Calculated properties

## Y2CrSbO7 in Imma
r2SCAN+U results
density of states effective mass for electrons: 0.48 m₀
effective density of states in the conduction band at 300 K: 8.4e+18 cm^-3
energy separation to the next conduction band of the same spin: 0.52 eV
E_CBM(opposite spin) − E_CBM: 0.04 eV
effective hole mass: 2.0 m₀
hole DOS effective mass: 1.3 m₀

## EuHBr in P4/nmm
r²SCAN results
density of states effective mass for electrons: 0.42 m₀
effective density of states in the conduction band at 300 K: 6.8e+18 cm^-3
energy separation to the next conduction band of the same spin: 0.90 eV
E_CBM(opposite spin) − E_CBM: 0.47 eV
effective hole mass: 41 m₀
hole DOS effective mass: 36 m₀

## Mg4GeSe6 in Cc
r2SCAN+rVV10 results
density of states effective mass for electrons: 0.27 m₀
effective density of states in the conduction band at 300 K: 3.4e+18 cm^-3
energy difference between the first and second conduction bands: 0.91 eV
effective hole mass: 0.89 m₀
hole DOS effective mass: 1.1 m₀
effective valence band density of states (300 K): 3.1e+19 cm^-3

## Sr2CoNpO6 in P2_1/c
r2SCAN+U results
density of states effective mass for electrons: 6.9 m₀
effective density of states in the conduction band at 300 K: 4.5e+20 cm^-3
energy separation to the next conduction band of the same spin: 0.00 eV
E_CBM(opposite spin) − E_CBM: 0.05 eV
effective hole mass: 8.8 m₀
hole DOS effective mass: 8.5 m₀

## Rb3Ca2I2Cl5 in I4/mmm
r2SCAN+rVV10 results
density of states effective mass for electrons: 0.38 m₀
effective density of states in the conduction band at 300 K: 5.9e+18 cm^-3
energy difference between the first and second conduction bands: 0.14 eV
effective hole mass: 4.0 m₀
hole DOS effective mass: 6.7 m₀
effective valence band density of states (300 K): 4.3e+20 cm^-3

## LiNdOSe in P4/nmm
r²SCAN results
density of states effective mass for electrons: 0.56 m₀
effective density of states in the conduction band at 300 K: 1.1e+19 cm^-3
energy difference between the first and second conduction bands: 0.82 eV
effective hole mass: 0.83 m₀
hole DOS effective mass: 3.2 m₀
effective valence band density of states (300 K): 1.4e+20 cm^-3

## NpOCl3 in P42/mnm
r2SCAN+rVV10 results
density of states effective mass for electrons: 15 m₀
effective density of states in the conduction band at 300 K: 1.5e+21 cm^-3
energy separation to the next conduction band of the same spin: 0.00 eV
hole DOS effective mass: 22 m₀
effective valence band density of states (300 K): 2.5e+21 cm^-3
ΔE to next VB (same spin): 0.00 eV

## CsNaAgBr3 in P2_1/m
r2SCAN+rVV10 results
density of states effective mass for electrons: 0.52 m₀
effective density of states in the conduction band at 300 K: 9.5e+18 cm^-3
energy difference between the first and second conduction bands: 1.95 eV
effective hole mass: 4.0 m₀
hole DOS effective mass: 5.1 m₀
effective valence band density of states (300 K): 2.9e+20 cm^-3

## InAlTe3 in Cc
r2SCAN+rVV10 results
density of states effective mass for electrons: 0.47 m₀
effective density of states in the conduction band at 300 K: 8e+18 cm^-3
energy difference between the first and second conduction bands: 0.26 eV
effective hole mass: 0.92 m₀
hole DOS effective mass: 3.8 m₀
effective valence band density of states (300 K): 1.8e+20 cm^-3

## SrScF5 in Immm
r²SCAN results
density of states effective mass for electrons: 11 m₀
effective density of states in the conduction band at 300 K: 9.4e+20 cm^-3
energy difference between the first and second conduction bands: 0.21 eV
effective hole mass: 12 m₀
hole DOS effective mass: 17 m₀
effective valence band density of states (300 K): 1.8e+21 cm^-3

## BaB2S3O13 in Pnma
r²SCAN results
density of states effective mass for electrons: 0.60 m₀
effective density of states in the conduction band at 300 K: 1.2e+19 cm^-3
energy difference between the first and second conduction bands: 0.23 eV
effective hole mass: 6.5 m₀
hole DOS effective mass: 13 m₀
effective valence band density of states (300 K): 1.2e+21 cm^-3

## Cs3TiF8 in Cmcm
r²SCAN results
density of states effective mass for electrons: 16 m₀
effective density of states in the conduction band at 300 K: 1.5e+21 cm^-3
energy separation to the next conduction band of the same spin: 0.00 eV
E_CBM(opposite spin) − E_CBM: 2.55 eV
effective hole mass: 18 m₀
hole DOS effective mass: 9.9 m₀

## Rb2NaOBr in P4/mmm
r2SCAN+rVV10 results
density of states effective mass for electrons: 0.37 m₀
effective density of states in the conduction band at 300 K: 5.7e+18 cm^-3
energy difference between the first and second conduction bands: 2.04 eV
effective hole mass: 1.7 m₀
hole DOS effective mass: 9.7 m₀
effective valence band density of states (300 K): 7.6e+20 cm^-3

## DyCu(TeO3)2Cl in P2_1/c
r²SCAN results
density of states effective mass for electrons: 18 m₀
effective density of states in the conduction band at 300 K: 1.9e+21 cm^-3
energy separation to the next conduction band of the same spin: 0.00 eV
effective hole mass: 35 m₀
hole DOS effective mass: 19 m₀
effective valence band density of states (300 K): 2e+21 cm^-3

## SrZnSbBr in R-3m
r2SCAN+rVV10 results
density of states effective mass for electrons: 0.34 m₀
effective density of states in the conduction band at 300 K: 5e+18 cm^-3
energy difference between the first and second conduction bands: 1.67 eV
effective hole mass: 0.60 m₀
hole DOS effective mass: 1.6 m₀
effective valence band density of states (300 K): 5.2e+19 cm^-3

## Mg2MnNpO8 in Cmmm
r²SCAN results
density of states effective mass for electrons: 4.7 m₀
effective density of states in the conduction band at 300 K: 2.5e+20 cm^-3
energy separation to the next conduction band of the same spin: 0.05 eV
E_CBM(opposite spin) − E_CBM: 0.22 eV
effective hole mass: 4.2 m₀
hole DOS effective mass: 3.8 m₀